Crystal & Symmetry & Method & Remark & Mixing energy relative to TlLaIn2Cl6 and TlLaCu2Cl6 in the R3 structure [meV atom⁻¹] \\
\hline
TlLaInCuCl6 & R3 & PBEsol & doubtful: the cell and its end members may not have kept one structure & 42.18 \\